Simulation summary

Crystal  Symmetry  System  Theory  Result
CrMnAsF  P4/nmm  -  r2SCAN+rVV10  density 5.84 g/cm³; energy above competing phases 114 meV/atom; cohesive energy 3.99 eV/atom; states at Fermi level 0.32 per eV per atom
CsFeMoO5  Pnma  -  r²SCAN  density 3.58 g/cm³; energy above competing phases 34 meV/atom; cohesive energy 5.19 eV/atom
Cu5In3  Pmm2  (100) surface  r²SCAN  work function 4.3 eV
ordered Cs2Te0.5S0.5  I-4m2  -  r2SCAN+rVV10  volume 72 Å³/atom